{"compound": "Rb₂LiVO₄", "space_group": "#36", "method": "r2SCAN meta-GGA", "n_a": 1.667, "refractive index for polarisation parallel to the b-axis": 1.648, "refractive index for polarisation parallel to the c-axis": 1.674}
{"compound": "ordered Mg₀.₅Zn₀.₅Se", "space_group": "#8", "method": "r2SCAN and r2SCAN+rVV10", "RI for light linearly polarised in the direction θ = 5° (from z), φ = 0° (from x)": 2.262, "RI for light linearly polarised in the direction θ = 85° (from z), φ = 180° (from x)": 2.280, "refractive index for polarisation parallel to the b-axis": 2.295}
{"compound": "SrBi₂Al₂O₇", "space_group": "#155", "method": "r2SCAN meta-GGA", "ordinary refractive index": 1.899, "refractive index for polarisation parallel to the c-axis": 1.755}
{"compound": "BaSrTeSe", "space_group": "R3m", "method": "r2SCAN meta-GGA", "ordinary refractive index": 2.270, "refractive index for polarisation parallel to the c-axis": 2.267}
{"compound": "GaAl2(PO4)3", "space_group": "C2", "method": "r2SCAN meta-GGA", "refractive index for polarisation parallel to the b-axis": 1.545, "RI for light linearly polarised in the direction θ = 84° (from z), φ = 0° (from x)": 1.555, "RI for light linearly polarised in the direction θ = 6° (from z), φ = 180° (from x)": 1.560}
{"compound": "MgBeS2", "space_group": "Cm", "method": "r2SCAN meta-GGA", "RI for light linearly polarised in the direction θ = 57° (from z), φ = 0° (from x)": 2.080, "RI for light linearly polarised in the direction θ = 33° (from z), φ = 180° (from x)": 2.087, "refractive index for polarisation parallel to the b-axis": 2.091}
{"compound": "Ba₇Cl₂F₁₂", "space_group": "#174", "method": "r2SCAN meta-GGA", "ordinary refractive index": 1.603, "refractive index for polarisation parallel to the c-axis": 1.606}
{"compound": "PbO (lead monoxide)", "space_group": "#39", "method": "r2SCAN meta-GGA", "n_a": 2.445, "refractive index for polarisation parallel to the b-axis": 2.702, "refractive index for polarisation parallel to the c-axis": 2.634, "measured": "PbO (litharge, P4/nmm): refractive index 2.665 (at 589 nm, in the basal plane); PbO (tetragonal (litharge)): refractive index 2.535 (single crystal, at 670.8 nm, along c, 298 K)"}
{"compound": "SrAlON", "space_group": "#29", "method": "r2SCAN meta-GGA", "n_a": 1.947, "refractive index for polarisation parallel to the b-axis": 1.995, "refractive index for polarisation parallel to the c-axis": 1.950}
{"compound": "NbO(PO₄) (niobyl phosphate)", "space_group": "#33", "method": "r2SCAN meta-GGA", "n_a": 1.914, "refractive index for polarisation parallel to the b-axis": 1.948, "refractive index for polarisation parallel to the c-axis": 2.023}
{"compound": "Ca₃GeSe₄", "space_group": "#25", "method": "r2SCAN meta-GGA", "n_a": 3.014, "refractive index for polarisation parallel to the b-axis": 2.588, "refractive index for polarisation parallel to the c-axis": 2.750}
{"compound": "ordered Mg₀.₅Zn₀.₅Te", "space_group": "#31", "method": "r2SCAN meta-GGA", "n_a": 2.515, "refractive index for polarisation parallel to the b-axis": 2.481, "refractive index for polarisation parallel to the c-axis": 2.492}